Computed values

Formula	Space group	Case	Functional	Remark	log10 of the equilibrium concentration of dissolved P in atoms per host atom at 100 °C	log10 of the equilibrium concentration of dissolved P in atoms per host atom at 400 °C	log10 of the equilibrium concentration of dissolved P in atoms per host atom at 800 °C
ZrSi2	Cmcm	interstitial P, P takes a site of Si and pushes that atom out, under 1 bar of P2, if no compound forms	RPBE on rescaled r2SCAN geometries	not checked against measurements	-35.1	-21.4	-15.0